DFT results

formula; space group; lab value; functional; result
Rb₂PBr₅; No. 107; -; r2SCAN+rVV10 shifted to the HSE06 gap; "long-wavelength index of refraction 2.00; clamped-ion dielectric permittivity ε(∞) 3.98; refractive index at 589 nm 2.11; long-wavelength refractive-index anisotropy 0.270; Δn(589 nm) 0.365; Abbe number 10"
RbAg₂SbCl₆; No. 146; -; r2SCAN+SOC; "valence-band spin-splitting energy 15 meV; coefficient α of the SOC-induced valence-band spin splitting 0.21 eV Å; conduction-band spin splitting 21 meV; spin-splitting parameter α of the conduction band 0.18 eV Å"
Na₂Mg₂FeH₈; No. 55; -; r2SCAN meta-GGA; K_0 45 GPa
TaNbNi; No. 70; -; r2SCAN meta-GGA; "Re ε_r at 633 nm wavelength -2.7; ε_2 at 633 nm 25"
NiPt₃B; No. 166; -; r2SCAN meta-GGA; "Bader partial charge averaged over Ni sites 0.50 e; Bader partial charge averaged over Pt sites -0.34 e; Bader partial charge averaged over B sites 0.53 e"
LaZnZr2N4; Cmcm; -; r2SCAN meta-GGA; "PDOS(E_F) of lanthanum 5d orbitals per eV per atom of La 0.071; PDOS(E_F) of lanthanum 4f orbitals per eV per atom of La 0.11; PDOS(E_F) of zinc 3d orbitals per eV per atom of Zn 0.015; PDOS(E_F) of zirconium 4d orbitals per eV per atom of Zr 0.43; PDOS(E_F) of nitrogen 2p orbitals per eV per atom of N 0.054"
tungsten bronze sodium barium niobate; No. 100; "NaBa2Nb5O15 (Cmm2): size of the birefringence = 0.1 (approximate, negative biaxial); NaBa2Nb5O15 (phase not stated): refractive index = 2.22 (single crystal, at 633 nm)"; r2SCAN shifted to the HSE06 gap; "long-wavelength index of refraction 2.15; clamped-ion dielectric permittivity ε(∞) 4.63; refractive index at 589 nm 2.22; long-wavelength refractive-index anisotropy 0.031; Δn(589 nm) 0.045; Abbe number 23"
Pd9Sb2Te; P4/mmm; -; r2SCAN meta-GGA; D(E_F) 0.71 per eV per atom